{"formula": "4H-silicon carbide", "case": "phosphorus atom occupying a carbon lattice site next to a vanadium atom occupying a silicon lattice site, 4H polytype, charge +1, spin 1/2, on the quasi-cubic site of C and the quasi-cubic site of Si, about Cs symmetry, nucleus: C with 4 Si at 1.86 to 1.89 Å, 4.03 Å from the atom with the most spin, mean of 2 alike", "xc": "r²SCAN on HSE06 geometries", "remark": "in a test radical the isotropic part was over 25% off the all-electron value", "¹³C isotropic hyperfine parameter a_iso [MHz]": 9.41, "¹³C anisotropic hyperfine parameter b (A∥ = a + 2b) [MHz]": 1.03}